First-principles data

Compound & Space group & Method & Shear modulus [GPa] & Modulus of elasticity in tension [GPa] \\
\hline
ThNi2Ir3 & P6/mmm & DFT (r2SCAN) & 98 & 258 \\
KCaAsO₄·8H₂O & No. 38 & r²SCAN+rVV10 & 17 & 45 \\